DFT results

With rev-vdW-DF2, we obtain for the band of the bend of GeH bonded to three Ge (6 modes per cell) at the reacting site after the step Ge-H* + Hf(NMe2)4 → Ge-Hf(NMe2)3* + HNMe2 on Ge(100)-(2×1)-H phase with all dimers doubly occupied as H–Ge–Ge–H (slab model with a cell area of 1.3 nm²) (remark: not checked against measurements; the product may have lower forms) an infrared intensity I_⊥ (per cell, field perpendicular to the surface plane) of 1.4 km/mol. Calculations on the band of the antisymmetric deformation of CH3 bonded to N (mixed with the antisymmetric deformation of CH3 bonded to C; the lower in wavenumber of 2 such; 3 modes per cell) at the reacting site after the step O-H* + Hf(NEtMe)4 → O-Hf(NEtMe)3* + HNEtMe on fully passivated Si(100)-2×1 with one OH on each dimer atom along one side of the row and one H on each along the other (slab model with a cell area of 1.2 nm²) with r2SCAN+rVV10 (remark: not checked against measurements; this method's intensities are noisy on Si and Ge, and weak ones by twofold or more; the product may have lower forms) yield an infrared intensity I_⊥ (per cell, field perpendicular to the surface plane) of 4.7 km/mol. Calculations on the band of the antisymmetric C-H stretch of CH3 bonded to C (5 modes per cell) at the reacting site before the step O-H* + O-Hf(NEtMe)3* → (O)2Hf(NEtMe)2* + HNEtMe (earlier: Hf(NEtMe)4 binds at O-H and loses NEtMe as HNEtMe) on amorphous SiO2 surface carrying 4.1 × 10¹⁴ OH/cm² (slab model with a cell area of 1.5 nm²) with r2SCAN+rVV10 (remark: not checked against measurements; one small patch, and a learned potential made the glass) yield an infrared intensity I_⊥ (per cell, field perpendicular to the surface plane) of 28 km/mol. With r2SCAN+rVV10, we obtain for the band of the symmetric C-H stretch of CH3 bonded to C (3 modes per cell) at the reacting site after the step N-H* + Hf(NEtMe)4 → N-Hf(NEtMe)3* + HNEtMe on β-Si3N4(0001) with 6.0 NH2/nm² and 6.0 NH/nm² (slab model with a cell area of 1.5 nm²) (remark: not checked against measurements; the product may have lower forms) an infrared intensity I_⊥ (per cell, field perpendicular to the surface plane) of 25 km/mol.